{"compound": "rhodium sesquisulfide (Rh2S3)", "system": "(0001) film, thickness ≈ 8 Å", "method": "DFT (PBE)", "a-axis lattice constant [Å]": 6.006, "nearest-neighbor distance averaged over all atoms [Å]": 2.285}
{"compound": "VGeO4", "space_group": "Cmmm", "method": "DFT (PBE)", "a-axis lattice constant [Å]": 6.424, "length of lattice vector b [Å]": 6.454, "c lattice constant [Å]": 2.891, "calculated density [g/cm^3]": 5.197, "nearest-neighbor distance averaged over all atoms [Å]": 1.919, "minimum atomic pair distance r_min [Å]": 1.907}